Computed values

Calculations on Al1 Hf1 (Cmcm) (Al-rich by 0.2 at.%) with RPBE + dilute-defect thermodynamics (remark: the same calculation in r2SCAN missed its lab check on diffusion in compounds) yield an effective activation energy at 300 °C of diffusion by the Al vacancy, formation plus migration (along a) of 4.19 eV, an effective activation energy at 300 °C of diffusion by the Hf vacancy, formation plus migration (along a) of 3.73 eV, an effective activation energy at 300 °C of diffusion by the Hf antisite-vacancy pair, formation plus migration (along a) of 6.02 eV, an effective activation energy at 300 °C of diffusion by the Al interstitial, formation plus migration (along a) of 2.70 eV and an effective activation energy at 300 °C of diffusion by the Hf interstitial, formation plus migration (along a) of 5.78 eV.